Crystal  Space group  Theory  V/N [A^3/atom]
ZrSn<sub>2</sub>S<sub>6</sub>  C2/m, no. 12  r²SCAN+D3(BJ)  23.1